First-principles data

With GGA-PBEsol, we obtain for Sc2BaSnO6 (R3) (remark: doubtful) a reciprocal of the direction-averaged inverse hole effective mass of 2.201 m₀.
With GGA-PBEsol, we obtain for AlNbO4 (Pnc2) (remark: doubtful) a reciprocal of the direction-averaged inverse hole effective mass of 1.960 m₀.
With TASK, we obtain for tetragonal HgCdMgTe$_3$ (#115) a reciprocal of the direction-averaged inverse hole effective mass of 0.335 m₀.
With r²SCAN, we obtain for rhombohedral ZnSc$_2$GeO$_6$ (#148) (remark: doubtful) a reciprocal of the direction-averaged inverse hole effective mass of 3.532 m₀.
Calculations on TlPbTeI (R3m) with MGGAC yield a reciprocal of the direction-averaged inverse hole effective mass of 0.339 m₀.
Calculations on monoclinic strontium gallate (#11) with r²SCAN (remark: doubtful) yield a reciprocal of the direction-averaged inverse hole effective mass of 1.584 m₀.
Calculations on tetragonal SnCdNa$_2$Te$_4$ (#82) with GAM yield a reciprocal of the direction-averaged inverse hole effective mass of 0.438 m₀.
With GGA-PBEsol, we obtain for Ag2AlBTe3Se (P1) a reciprocal of the direction-averaged inverse hole effective mass of 0.217 m₀, a shear modulus (VRH average) of 20.68 GPa, a Young's modulus (Voigt–Reuss–Hill average) of 55.49 GPa, a maximum zone-centre vibrational frequency of the computational cell of 523.4 cm^-1, a ΔH$_{mix}$ relative to Ag$_2$AlBSe$_4$ (I$\bar{4}$) and Ag$_2$AlBTe$_4$ (I$\bar{4}$) of 8.490 meV per atom and a Voigt-Reuss-Hill Poisson ratio ν$_{VRH}$ of 0.342.